Calculated properties

OH-terminated m-HfO<sub>2</sub>(001) (7.6 bridging OH nm⁻²), Hf atom (in C4H13HfN2O; bonded to 2 N and O, and to 3 O of the surface) of the adsorbed product of the step O-Hf(NMe2)3* + H2O → O-Hf(NMe2)2(OH)* + HNMe2 (earlier: Hf(NMe2)4 binds at O-H and loses NMe2 as HNMe2), coverage 0.95 per nm² | PBEsol ΔSCF on r2SCAN+rVV10 geometries (remark: not checked against measurements; the product may have lower forms; less sure for a transition metal in a compound) | Hf 4f7/2 core-level binding energy shift relative to hafnium bonded to 4 nitrogen atoms in gas-phase tetrakis(dimethylamido)hafnium: 0.50 eV